First-principles data

- cubic ZnS:I (F-43m) with I_S on 3.12% of S sites, 8.0×10²⁰ cm⁻³, periodic dopants in charge state q = 0, undoped lattice parameters from r2SCAN, w/o SOC: TASK on r2SCAN geometries (remark: the same calculation in HSE06 missed its lab check; the sampled k-points may miss some valleys) Fermi level relative to the valence band maximum 4.529 eV, optical band gap widening 0.833 eV
- monoclinic gallia, oxygen-site selenium (Se_O), at the O site with 3 Ga neighbors (average distance 1.91 Å), spin moment 0 μB in the +4 charge state and 1 μB in the +3 charge state, with the +4 charge state in a metastable structure: DD-r2SCAN (remark: it has rearranged away from the named sites; a lower electronic state was found; one charge is never the lowest (negative U); an unsure charge correction; the carrier changes its orbital on the way; the host also self-traps holes; such barriers missed their lab check, and real ones can be far lower) ΔEb for hole capture, q = +3 (classical, from potential energy curves along the configuration coordinate) 0.04 eV, hole capture barrier from Marcus theory (initial charge state +3) 0.01 eV
- clean Cu(111) surface, surface Cu atom (bonded to H and 9 Cu, and to Si of the adsorbate; 0.2 Å above the adsorbate-free surface's top heavy atom) beside the adsorbed product of the step SiH2* → SiH* + H* (earlier: SiH4 dissociates at its bond to H, then the fragment gives H to the face), adsorbate coverage of 1.14 per nm²: PBEsol ΔSCF on r2SCAN+rVV10 geometries (remark: its lab check passed, but had no case like this; the product may have lower forms) EB(Cu 2p3/2) (EF = 0, calibrated to one experimental line) 932.74 eV, copper 2p3/2 core-electron binding energy shift (ΔCEBE) from the same level in the substrate -0.07 eV
- monoclinic HfO2(001) hydroxylated to 7.6 bridged OH groups/nm², P atom (bonded to 3 H, and to Hf of the surface) of intact adsorbed PH3, adsorbate coverage of 0.95 per nm²: HSE06 ΔSCF on r2SCAN+rVV10 geometries (remark: not checked against measurements) P 2p3/2 binding energy shift relative to P bonded to 3 H in gas-phase PH3 -0.40 eV
- reaction HCOOH* → CHOH* + O* on Ru(10-15) precovered with 2.2 TMM per nm², 1.35 nm² cell, tmm: trimethylenemethane: RPBE//rev-vdW-DF2 (remark: the layer rearranges into a lower form than its reference; the layer has a lower arrangement that the search missed; counts from the reactant's rearranged layer; the search may have missed a lower arrangement of the layer) transition-state energy relative to the separately adsorbed products 1.39 eV
- the product complex of the gas-phase silylation Sn(N(CH3)2)4 + SiH4 → Sn(N(CH3)2)3(SiH3) + HN(CH3)2, singlet: ωB97X-D3(BJ) Sn–N separation for the bond that undergoes scission in the reaction 3.14 Å, tin-nitrogen bond order from Mayer analysis for the bond that the reaction breaks 0.06, H–Si separation for the bond that undergoes scission in the reaction 3.49 Å, hydrogen-silicon bond order from Mayer analysis for the bond that the reaction breaks 0.00, r(Sn–Si) for the bond made in the reaction 2.52 Å, Mayer bond order (MBO) of the Sn–Si bond created during the reaction 0.93
- Br transfer to the surface (TiBr4* → TiBr3* + Br*) on the Al-terminated Al3Ti(110) slab with a preadsorbed H layer of 17.1 atoms nm⁻², periodic surface cell of 1.4 square nanometres: harmonic transition-state theory on r2SCAN+rVV10//rev-vdW-DF2 (remark: the same calculation in rev-vdW-DF2 missed its lab check on clean surfaces' barriers; the layer rearranges into a higher form than its reference, and a lower one may exist; the search may have missed a lower arrangement of the layer; may be too fast, as any rise to the separated fragments isn't counted) base-10 logarithm of the forward reaction rate constant in s⁻¹ at 200 °C 4.2, base-10 logarithm of the forward reaction rate constant in s⁻¹ at 300 °C 5.6, base-10 logarithm of the forward reaction rate constant in s⁻¹ at 400 °C 6.7
- ruthenium monosilicide in Pm-3m, no. 221, under equibiaxial tensile strain in the (110) plane, relaxed along the normal: r2SCAN (remark: run without spin, though a magnetic state lies lower at the highest stress; past the first instability in r2SCAN) in-plane normal stress along [001] at maximum stress (tension positive) 28.2 GPa, in-plane normal stress component orthogonal to [001] at the stress maximum (positive if tensile) 22.8 GPa, minimum Ru–Si distance at maximum stress among atoms that are neighbors in the unstrained crystal 2.47 Å, max. Ru-Si interatomic distance at max. stress (zero-strain neighbor list) 2.83 Å, minimum Ru–Ru distance at maximum stress among atoms that are neighbors in the unstrained crystal 2.96 Å, length of the longest original Ru–Ru bond at the stress maximum 3.26 Å
- ordered GeSe0.25S0.75 in P-1, no. 2, molybdenum at an interstitial site (Mo_i), alloy with ordered site occupancies: DD-RSH-CAM (remark: a lower state may be missing; less sure for a partly filled d or f shell; a charge may not be stable; this method missed its lab check) (4+/3+) transition level above the valence band 0.07 eV, (4+/3+) transition level below the conduction band 1.50 eV, (2-/4-) transition level above the valence band 1.49 eV, (2-/4-) transition level below the conduction band 0.08 eV
- c-boron monophosphide, cobalt at an interstitial site (Co_i), q = +1, S = 2/2, without phonon–carrier scattering, n_def = 1×10²⁰ cm⁻³: HSE06 (partly with r2SCAN force constants) + T-matrix and Boltzmann transport (remark: the same calculation in r2SCAN missed its lab check on dopants that give free carriers; leaves out scattering by the defect's spin or reorientation; from a small supercell, whose images affect the defect strongly) LTC at 300 K with the defect modelled as massless and altering only the interatomic force constants 359 W/mK
- OH-terminated α-cristobalite SiO2(101) with 4.9 single Si-OH groups per nm², band of the rock of CH3 bonded to C (the highest in wavenumber of 5 such; one mode per cell) at the reacting site after the step O-HfCl3* + tBuOH → O-HfCl2(OtBu)* + HCl (earlier: HfCl4 binds at O-H and loses Cl as HCl), slab model with a cell area of 1.6 nm²: rev-vdW-DF2 (remark: such values missed their lab check in r2SCAN+rVV10; the product may have lower forms) harmonic vibrational wavenumber ν̃ 1152 cm⁻¹
- the intermediate in the aqueous cleavage of the Si-H bond of Si(OSiH3)2(SiH3)-H (a cluster model of silicon's native oxide) by water (helped by H3PO4), 3 further explicit waters, etchant at 1 mol/L, associative path; at this point: adduct: ωB97M-V/SMD//B3LYP-D4 Si-H Wiberg bond order (bond to the leaving group) 0.83, IAO atomic charge at the Si centre 1.20 e, leaving-hydrogen IAO charge -0.22 e